First-principles data

monoclinic W$_3$MoSe$_4$TeS$_3$ in #6 was studied in DFT-PBEsol (remark: doubtful: it includes the strain energy of another functional's geometry), where its alloy formation enthalpy from the Pm parent compounds W$_3$MoSe$_4$Te$_4$ and W$_3$MoSe$_4$S$_4$ equals 8.311 meV per atom.